compound & space group & theory & remark & excess enthalpy over a mechanical mixture of P4/mmm HfPd6In and P4/mmm ZrPd6In [meV/atom] \\
\hline
Hf1 In2 Pd12 Zr1 & I4/mmm, no. 139 & MS-PBEl & doubtful: it includes the strain energy of another functional's geometry & -0.133 \\